Calculations on the aqueous-phase Si–O bond-breaking reaction between H3PO4 and Si(OH)3-OH (3 further explicit waters, etchant at 1 mol/L, associative path) with DLPNO-CCSD(T)/CBS//B3LYP-D4 plus ωB97M-V/SMD solvation (remark: this method missed its lab check; the change with temperature is unreliable) yield a log10 of the reaction rate per bond in 1/s from the Eyring equation at 80 °C with 1 M etchant of 1.0 and a log10 of the reaction rate per bond in 1/s from the Eyring equation at 160 °C with 1 M etchant of 1.2.
With PBE0-D3(BJ)/SMD//B3LYP-D4, we obtain for Ge–O bond cleavage in GeH2(SiH3)-OH (a cluster model of SiGe) by H2O2 in aqueous solution with the reagent's O–O bond left intact (3 further explicit waters, etchant at 1 mol/L, associative path) (remark: this method missed its lab check; the change with temperature is unreliable) a log10 of the reaction rate per bond in 1/s from the Eyring equation at 80 °C with 1 M etchant of -1.4.
With PBE0-D3(BJ)/SMD//B3LYP-D4, we obtain for HF2⁻-mediated Si–N bond scission in the SiBN model cluster Si(NH2)3-NHBH2 in water (3 further explicit waters, etchant at 1 mol/L, associative path) (remark: this method missed its lab check; the change with temperature is unreliable; probably overstates the barrier, as another protonated group would leave first; a lower path may exist; ωB97M-V's Si-N barriers are far below those from measured etch rates) a log10 of the reaction rate per bond in 1/s from the Eyring equation at 80 °C with 1 M etchant of -0.6.
With ωB97M-V/C-PCM//B3LYP-D4, we obtain for the aqueous cleavage of the Al-O bond of AlF2(H2O)-OAl(OH)2(H2O) (a cluster model of Al2O3) by HCl (3 further explicit waters, etchant at 1 mol/L, its parts already together, a path on which the metal first binds the new group) (remark: this method missed its lab check; the change with temperature is unreliable; the metal has fewer neighbors than in many solids, so may react far more easily than its film; the metal may hold too few waters; ωB97M-V's barriers on metals are below measured ones; forms with a further bridge, which can be much lower, were left out) a log₁₀(k_TST/s⁻¹) per bond (80 °C, [preassociated etchant] = 1 M) of 6.4.
Calculations on the splitting of the Si(OH)F-Si bond by H2O at a (100)-type edge atom of a water-solvated ten-atom silicon cage with dangling bonds saturated by hydrogen (3 further explicit waters, in pure water, direct path with no adduct) with LC-ωPBE-D3(BJ)/SMD//B3LYP-D4 (remark: this method missed its lab check; the change with temperature is unreliable) yield a log10 of the reaction rate per bond in 1/s from the Eyring equation for pure water at 80 °C of -1.8 and a log10 of the reaction rate per bond in 1/s from the Eyring equation for pure water at 160 °C of -0.7.
With r²SCAN-D4/SMD//B3LYP-D4, we obtain for the aqueous oxidation of the Ge-Ge bond of Ge(SiH3)2(OH)-GeH3 (a cluster model of SiGe) by peracetic acid (3 further explicit waters, etchant at 1 mol/L, one-step oxidation) (remark: this method missed its lab check; the change with temperature is unreliable; B3LYP-D4 and ωB97M-V disagree, so the saddle may be misplaced; ωB97M-V's barriers for Ge and SiGe are far above those from measured etch rates) a log10 of the reaction rate per bond in 1/s from the Eyring equation at 80 °C with 1 M etchant of 0.3.
With LC-ωPBE-D3(BJ)/SMD//B3LYP-D4, we obtain for hydrolysis of the Si–Ge bond in the SiGe cluster model Si(GeH3)(OH)2-GeH3 by H2O in aqueous solution (3 further explicit waters, in pure water, associative path) (remark: this method missed its lab check; the change with temperature is unreliable; ωB97M-V's barriers for Ge and SiGe are far above those from measured etch rates) a log10 of the reaction rate per bond in 1/s from the Eyring equation for pure water at 80 °C of -2.3 and a log10 of the reaction rate per bond in 1/s from the Eyring equation for pure water at 160 °C of -1.2.
With r²SCAN-D4/SMD//B3LYP-D4, we obtain for the reaction of the silicon oxynitride model cluster Si(NHSiH3)2(OH)-OSiH3 with aqueous HF2⁻ to break the Si–O bond (3 further explicit waters, etchant at 1 mol/L, associative path) (remark: this method missed its lab check; the change with temperature is unreliable) a log10 of the reaction rate per bond in 1/s from the Eyring equation at 80 °C with 1 M etchant of 5.2.